{"compound": "ferroelectric orthorhombic hafnium oxide", "system": "(N_O–N_O) defect complex, charge +1, spin 1/2, on the O site with 3 Hf at a mean 2.10 Å and the O site with 3 Hf at a mean 2.10 Å, about C1 symmetry, nucleus: O with 4 Hf at 2.11 to 2.25 Å, 3.14 Å from the atom with the most spin", "method": "DFT-HSE06", "remark": "the electron may be partly the host's own", "isotropic hyperfine parameter a for ¹⁷O [MHz]": -3.73, "uniaxial hyperfine constant b of the oxygen-17 nucleus (A∥ = a + 2b) [MHz]": -1.47, "¹⁷O NQCC [MHz]": -0.92, "EFG asymmetry (Vxx − Vyy)/Vzz": 0.28, "net unpaired spin inside the atomic Voronoi polyhedron [electrons]": 0.006, "p contribution to the site's PAW-sphere spin magnetisation [electrons]": 0.004}
{"compound": "HZO", "space_group": "Pc", "system": "(W_Hf–V_Zr) defect complex, polar orthorhombic phase, Hf and Zr in alternate (001) planes, charge -3, spin 1/2, about C1 symmetry, nucleus: O with 1 W at 1.94 Å, 1 Zr at 2.21 Å and 1 Hf at 2.24 Å, 1.94 Å from the atom with the most spin", "method": "DFT-HSE06", "isotropic hyperfine parameter a for ¹⁷O [MHz]": 0.17, "uniaxial hyperfine constant b of the oxygen-17 nucleus (A∥ = a + 2b) [MHz]": -9.04, "¹⁷O NQCC [MHz]": 3.17, "EFG asymmetry (Vxx − Vyy)/Vzz": 0.71, "net unpaired spin inside the atomic Voronoi polyhedron [electrons]": 0.063, "p contribution to the site's PAW-sphere spin magnetisation [electrons]": 0.027}
{"compound": "α-alumina", "space_group": "R-3c", "system": "(Si_Al–Si_Al) defect complex, charge +1, spin 1/2, about C1 symmetry, nucleus: O with 1 Si at 1.70 Å and 2 Al at 1.85 to 1.96 Å, 2.45 Å from the atom with the most spin", "method": "r²SCAN on HSE06 geometries", "remark": "this charge is never the stable one; in a test radical the isotropic part was over 25% off the all-electron value", "isotropic hyperfine parameter a for ¹⁷O [MHz]": -119, "uniaxial hyperfine constant b of the oxygen-17 nucleus (A∥ = a + 2b) [MHz]": -9.87}
{"compound": "monoclinic zirconia", "system": "(C_O–Sr_Zr) defect complex, charge -1, spin 1/2, on the O site with 3 Zr at a mean 2.09 Å, about C1 symmetry, nucleus: O with 4 Zr at 2.13 to 2.27 Å, 2.71 Å from the atom with the most spin", "method": "DD-PBE0 on HSE06 geometries", "isotropic hyperfine parameter a for ¹⁷O [MHz]": -5.56, "uniaxial hyperfine constant b of the oxygen-17 nucleus (A∥ = a + 2b) [MHz]": -1.87, "¹⁷O NQCC [MHz]": -0.86, "net unpaired spin inside the atomic Voronoi polyhedron [electrons]": 0.013}